{"compound": "aqueous [Al(HO2)(OH)(H2O)4]⁺", "system": "octahedral, singlet, ligand bound by 1 O, protonated at O; ligand, in any protonation state: peroxide", "method": "B3LYP-D4/C-PCM with 12 explicit outer waters", "average Al–O(ligand) bond length [Å]": 1.884, "average Al–O(hydroxide) bond length [Å]": 1.827, "average Al–OH₂ bond length [Å]": 1.955, "nHB donated to outer-shell waters": 8, "total number of HBs accepted from the outer solvating waters": 5}